| Formula | Space group | Theory | Remark | Result |
|---|---|---|---|---|
| Al2PAs | Pmn2_1 | r2SCAN | doubtful | conduction-band effective mass 0.32 m0 |
| SrPd2As2 | I4/mmm | BLYP | - | average DOS within approximately ±0.2 eV of the Fermi level 0.444 states/eV per atom |